First-principles data

Q: What does r²SCAN give for HfTa2Nb5 (space group P4/mmm) (no spin)?
A: The ΔEf is 0.04 eV/atom.